Computed values

formula, symmetry, system, theory, remark, result
M-phase (P21/c) HfO2 (111) film with 6 layers of metal ions and vacuum on both sides, -, "bare, doped with 2 N for O and 1 O vacancy per 49 Å² cell, dopants in the middle layers", r2SCAN+rVV10, not checked against measurements, mean cation coordination number of N 4; ⟨d_bond⟩ of N 2.145 Å; average net Bader charge per N atom -1.71 e; smallest separation between nitrogen and a vacant oxygen site 2.21 Å; minimum N–N separation 3.79 Å; shortest distance from O vacancy to N 4.03 Å
aqueous species Rh(C2O4)(H2O)4⁺, -, "octahedral, singlet, ligand bound by 2 carboxyl O; ligand, in any protonation state: oxalate", B3LYP-D4/C-PCM with 12 explicit outer waters, -, average distance from rhodium to the coordinated carboxyl oxygen 2.007 Å; average Rh–OH₂ bond length 2.056 Å; number of H-bonds donated to outer-shell waters 8; number of hydrogen bonds donated to the solute by outer-shell water molecules 4
"bare θ-TaN(0001), ending in Ta", -, "ordered monolayer of the amine C12H27N (R-NH2 → RNH2*, R = dodecyl), 5.38 molecules per nm², 2 per cell", rev-vdW-DF2, "not checked against measurements; the uncoated surface has a lower, rebuilt form", "ΔE_rxn per molecule (vs uncoated surface + gas, negative if favourable) -1.94 eV; reaction energy per unit area relative to the uncoated surface and gas-phase molecules (negative = favorable) -10.4 eV/nm²"
gaseous Al(vinyl), -, name: vinylaluminium, binary-encounter-Bethe (BEB) theory on G0W0 levels//ωB97X-D3(BJ), not checked against measurements, electron energy at which the ionization cross section peaks 58 eV
"heavily Al-doped diamond (Fd-3m, doping concentration 5.5 × 10²¹ cm⁻³, 3.12% of C lattice sites)", -, "periodic array of neutral dopants, at the undoped r2SCAN lattice, site symmetry -43m", r2SCAN meta-GGA, not checked against measurements; the moment in the relaxation may come from a coarse k-mesh, spin magnetic moment per dopant atom 0.87 μB
α-cristobalite SiO2(101) with 4.9 single silanols per nm², -, "band of the O-H stretch of OH bonded to Si and Zr (one mode per cell) at the reacting site before the step Zr-O-H* + Hf(NMe2)4 → Zr-O-Hf(NMe2)3* + HNMe2 (earlier: ZrCl4 binds at O-H and loses Cl as HCl, then H2O replaces the grafted group's Cl with OH, releasing HCl (three times)), 1.6 nm² cell", r2SCAN+rVV10, such values missed their lab check in r2SCAN+rVV10, harmonic wavenumber 3702 cm⁻¹; anharmonic wavenumber ν̃_anh (Morse approximation) 3511 cm⁻¹; harmonic band position after H → D exchange 2694 cm⁻¹
"H3PO4 cleavage of the Si-O bond in Si(CH2NH2)(OH)2-OSiH3, a cluster model of a low-k film or silane monolayer, in aqueous solution", -, "3 further explicit waters, etchant at 1 mol/L, associative path", LC-ωPBE-D3(BJ)/SMD//B3LYP-D4, this method missed its lab check, "ΔG of the reactant complex vs. separated reactants (25 °C) -40.1 kJ/mol; relative Gibbs energy of TS1 (Si-O formation, 25 °C, separated reactants taken as zero) -12.5 kJ/mol; relative Gibbs energy of the intermediate adduct (25 °C, separated reactants taken as zero) -22.8 kJ/mol; Gibbs energy of the Si–O cleavage/H-transfer transition state TS2 at 25 °C relative to the reactants at infinite separation 3.4 kJ/mol; ΔG of the product complex vs. separated reactants (25 °C) -35.9 kJ/mol"
the reaction HCl* → Cl* + H* on Si-terminated PtSi(011) (axes b < a < c) precovered with 7.6 Pt per nm², -, 1.58 nm² cell, harmonic transition-state theory on optB88-vdW//rev-vdW-DF2, the same calculation in rev-vdW-DF2 missed its lab check on clean surfaces' barriers; the surface itself rearranges; the layer rearranges into a lower form than its reference; the layer has a lower arrangement that the search missed; the saddle has no imaginary mode on a rigid slab, "log10(k_rev/s⁻¹) at 300 °C, per site at unit coverages -0.2"
Cl substituting for Ni at the coincidence interface of Pnma NiSi(010) with two sheets of graphene, -, "one solute atom per 1.13 nm², matched at 4:21 surface cells, rotated by 12.6°, graphene strained by 2.4% and 1%", rev-vdW-DF2, "the same calculation in r2SCAN missed its lab check; an idealized interface, with no sites tried inside the graphene", "change in Griffith work of interfacial separation per solute atom (Rice-Wang, negative if embrittling), solute on the NiSi fracture surface -0.99 eV"
"CH3 on Al3Sc(111), Al/Sc-terminated, precovered with CH3 at 8.6 nm⁻²", -, 1.16 nm² cell, rev-vdW-DF2, this method missed its lab check on clean surfaces, adsorption energy ΔE_ads (exothermic negative) -1.45 eV; coverage-induced change in adsorption energy from the clean surface (positive if weaker) 0.73 eV
diamond-cubic Ge, Fd-3m, "S at a substitutional site paired with P at a substitutional site, at the measured lattice, charge +1, C3v symmetry, local vibrational mode: the highest of 2, 2-fold degenerate", RPBE, -, "harmonic vibrational frequency (64-site supercell, single k-point) 348 cm⁻¹"
AlSb, F-43m, "PKA on the Sb sublattice, bonded to 4 Al, 144-atom cell at 0 K, kicked about 3° off [-1-1-1], 3° from pointing at a bonded neighbour, on a line that passes 0.1 Å from the Al atom 2.7 Å ahead", r2SCAN molecular dynamics, not checked against measurements, stored energy of the relaxed damage for a recoil energy of 10.9 eV 4.63 eV; stored energy of the relaxed damage for a recoil energy of 22.6 eV 4.64 eV
4H-SiC, P63mc, "Mg on Si's site next to Mg on Si's site, 4H polytype, charge 0, spin 2, on the hexagonal site of Si and the quasi-cubic site of Si, about C1 symmetry, nucleus: C with 2 Si at 1.81 to 1.82 Å and 2 Mg at 2.06 to 2.09 Å, with the most spin", PBEsol on HSE06 geometries, a state with opposed spins is lower; the ground state is unsure, isotropic ¹³C hyperfine coupling constant 9.10 MHz; axial component b of the carbon-13 hyperfine tensor (A∥ = a + 2b) 8.77 MHz; Voronoi spin population of the atom 0.578 electrons
CHOH adsorbed on Ru(10-15) precovered with 1.8 acac per nm², -, "1.69 nm² cell, acac: acetylacetonate", optB88-vdW//rev-vdW-DF2, the same calculation in rev-vdW-DF2 missed its lab check on clean surfaces, E_f [CH4(g)/H2O(g)/H2(g) reference] 0.84 eV
clean Al(111) single-crystal surface, -, "ordered monolayer of the phosphonic acid C18H39O3P (R-PO(OH)2 → RPO3H* + ½ H2, R = octadecyl), 4.84 molecules per nm², 1 per cell", optB88-vdW on rev-vdW-DF2 geometries, not checked against measurements; a thicker slab binds a little more weakly, "ΔE_rxn per molecule (vs uncoated surface + gas, negative if favourable) -4.66 eV"
(2×1)-reconstructed Si(100) surface with each dimer atom capped by a single I, -, "etch step (*Si)2(*SiI)SiI + Cl2(g) → (*Si)2SiICl + *SiICl (Cl2 breaking the Si-Si dimer bond), 1.18 nm² cell", HSE06-D3(BJ)//r2SCAN+rVV10, r2SCAN+rVV10 missed its lab check on barriers; a lower path may exist; includes the strain of a crowded layer; its electronic state is in doubt; the saddle may be that of another motion, barrier height ΔE‡ above the adsorbed pre-reaction complex 1.72 eV; ΔETS vs. isolated reactants 1.49 eV; ΔE‡_rev 1.43 eV; overall activation energy (maximum energy increase from any state to any subsequent state) 1.72 eV
gas-phase dissociation NiMe2(tmeda)⁺ → NiMe(tmeda)⁺ + CH3, -, tmeda: tetramethylethylenediamine, ωB97M-V//ωB97X-D3(BJ), not checked against measurements, dissociation energy at 0 K 1.52 eV
"EtOH adsorbed on hydroxylated α-Al2O3(1-102), with 4.1 terminal OH and 4.1 bridging OH per nm²", -, "coverage 0.82 per nm², intact", RPBE-D3//r2SCAN+rVV10, not checked against measurements, adsorbate binding energy Eb (more negative = stronger binding) -1.58 eV
bilayer of a-HfO2 on top of a-InGaZn4O7, -, O atom (bonded to 1 Zn at 1.93 Å and 2 Hf at 2.00 to 2.16 Å; 3.5 Å from the defect's centre; 1.2 Å into the amorphous HfO2 from the interface) at an O vacancy (charge +2; 2.0 Å into the amorphous InGaZn4O7 from the interface) in a stack, HSE06 ΔSCF, atoms' shifts narrowly missed their lab check; one small model of the interface; includes a wider rearrangement of the stack; atoms move off their sites, O 1s CLS vs. mean BE inside defect-free a-HfO2 0.50 eV
amorphous Ga-Zn-O with Ga:Zn = 1:5, -, "O atom (bonded to 4 Zn; 2.97 Å from the defect) at interstitial H (charge -1; as a hydroxyl; nearest metals Zn at 2.4 Å, Ga at 2.4 Å, Zn at 2.5 Å, Zn at 2.7 Å and Zn at 2.7 Å)", HSE06 on r2SCAN geometries, "such values missed their lab check; a learned potential made the glass; metals trap two of the electrons, and in HSE06 such forms are almost never as stable as charge +1; includes a lasting rearrangement of the glass", ¹⁷O quadrupolar coupling constant C_Q 3.21 MHz
Al/Cu-terminated η2-CuAl(001) slab (axes b < c < a) with adsorbed OH, -, 1.23 nm² cell, rev-vdW-DF2, "not checked against measurements; the surface itself rearranges; at best metastable in rev-vdW-DF2; lies above a mixture of thinner and denser layers in rev-vdW-DF2; may be far too high, as forms that rebuild the surface were set aside", "ΔEf per adsorbate at 8.1 nm^-2 vs. H2O(g) and H2(g), mean -1.41 eV; ΔEf per adsorbate at 12.2 nm^-2 vs. H2O(g) and H2(g), mean -1.23 eV"
NbN, P-6m2, "dissolved Mn, rich limits set by the pure elements or spontaneous vacancies, ignoring other compounds", RPBE on r2SCAN geometries, the same calculation in r2SCAN missed its lab check; this route is in doubt, "equilibrium activation energy for diffusion by the N vacancy mechanism, relative to its most stable site (Nb-rich limit) 6.79 eV; equilibrium Ea for N-vacancy-assisted diffusion from the ground-state site, N-rich 12.52 eV"
amorphous Ga-Zn-O with Ga:Zn = 2:1, -, "O atom (bonded to 2 Ga and 1 Zn at 1.82 to 1.89 Å), defect-free, quenched sample 4", r2SCAN with semicore states, such values missed their lab check; a learned potential made the glass, ¹⁷O quadrupolar coupling constant C_Q 5.70 MHz
an extra Li atom in amorphous Ru70Ta30, -, "relaxed from the largest voids, mean over sites", PBEsol on r2SCAN geometries, not checked against measurements; a learned potential made the glass, "formation energy in the Li-rich limit (bulk Li reference) 0.46 eV; insertion energy at the transition state of the easiest hop, with respect to bulk Li 1.67 eV"
clean Ir(111) single-crystal surface, -, "ordered monolayer of the phosphonic acid C7H9O3P (R-PO(OH)2 → RPO3H* + ½ H2, R = benzyl), 4.49 molecules per nm², 2 per cell", optB88-vdW on rev-vdW-DF2 geometries, this kind of calculation missed its lab check; such changes were mostly too negative; noisy by about 0.05 eV, Φ_coated − Φ_uncoated -2.14 eV
antipolar orthorhombic (Pbca) ZrO2 with Ga on 6.25% of the cation sites and compensating vacancies on 1.56% of the O sites, -, "clamped to the polar phase's (001) plane at -2% biaxial strain, in its own lowest orientation, one quasi-random Zr30Ga2O63 cell", r2SCAN meta-GGA, not checked against measurements, total energy relative to the ferroelectric orthorhombic (Pca2_1) film -16.1 meV per formula unit
cleavage of the Si–O bond by HF in water for the Si(OH)2F-OSi(OH)3 cluster model of SiO2, -, "6 further explicit waters, etchant at 1 mol/L, associative path", ωB97M-V/C-PCM//B3LYP-D4, this method missed its lab check; the change with temperature is unreliable, log10 of the Eyring rate constant per bond (s⁻¹) at 80 °C and 1 M etchant 4.8
HfSiO4 glass, -, "reaction Hf-O + HBr → Hf-Br + H-O of one molecule with one Hf-O bond, at one 2.11 Å bond picked as typical, with the attacked Hf bonded to 6 O, and the leaving O to 1 Si and 2 Hf at angles of 92° and 135° to the bond", r2SCAN+rVV10, a learned potential made the glass; the attacked bond doesn't fully break, "zero-point correction to ETS, with the free gas and the empty glass as reference 0.05 eV"
InGaZnO4, P2/m, "In-site W paired with In-site Sn, with its cations ordered, on the In site with 6 O neighbours at a mean 2.19 Å and the In site with 6 O neighbours at a mean 2.19 Å, net spin 1 μB at charge +3 and 2 μB at charge +2, in a metastable form at charge +2", HISS, the pair isn't bound at some charges, generalised configuration coordinate offset ΔQ between the +3 and +2 charge states 2.07 amu^½ Å; peak atomic displacement for the +3/+2 charge-state pair 0.14 Å
Pb on Cu sites at the Σ9 (221)[1-10] STGB in fcc Cu, -, "one Pb atom per 0.39 nm² of boundary, pulled along its normal at 0 K with the lateral lattice held, 80-site bicrystal 5.1 Å across at its narrowest with boundaries 12 Å apart, strain counted from the clean bicrystal's length, tension positive", r2SCAN meta-GGA, "not fully relaxed; a rearranged structure's, as it has already given way in part", tensile stress at 18% strain 7.5 GPa
monoclinic ZrO2, -, "Zr-site Ni, charge -2, spin 1, about C1 symmetry, nucleus: O with 3 Zr at 2.10 to 2.22 Å and 1 Ni at 2.27 Å, 2.27 Å from the atom with the most spin", r2SCAN on HSE06 geometries, -, ¹⁷O quadrupolar coupling constant CQ -0.68 MHz; Voronoi spin population of the atom 0.032 electrons
the gas-phase silylation Ni(CH2CHCH2)Cp + SiHCl3 → Ni(SiCl3)Cp + CH3CHCH2, -, -, transition-state theory with Eckart tunneling on PBE0-D3(BJ)//ωB97X-D3(BJ), "not checked against measurements; part of the path wasn't followed, so the barrier may be higher; needs a change of spin, so may be far slower", base-10 logarithm of the bimolecular rate constant in cm³ molecule⁻¹ s⁻¹ for the singlet path at 100 °C in the high-pressure limit -21.3; base-10 logarithm of the bimolecular rate constant in cm³ molecule⁻¹ s⁻¹ for the singlet path at 200 °C in the high-pressure limit -20.0; base-10 logarithm of the bimolecular rate constant in cm³ molecule⁻¹ s⁻¹ for the singlet path at 300 °C in the high-pressure limit -19.1; base-10 logarithm of the bimolecular rate constant in cm³ molecule⁻¹ s⁻¹ for the singlet path at 400 °C in the high-pressure limit -18.4